Q: What does transition-state theory on r2SCAN+rVV10 (no better than guessing on published processes) give for the initial uptake of MoOF4 after the inhibitor (dimethylamino)trimethylsilane (100 Pa; a layer with a one-molecule gap in each cell wherever it stays) on bare Mo(110) versus amorphous SiO2 with 4.1 OH per nm² (precursor at 10 Pa) (remark: this method missed its lab check on sticking probabilities; first steps on ideal surfaces, not a film's selectivity; one patch of a glass that a learned potential made; the slab has a lower form; this approach missed its lab check on selectivity; uptake on Mo(110) may be too high)?
A: The log10 of the uptake selectivity for Mo(110) over SiO2 (ratio of rates) at 250 °C is 5.7.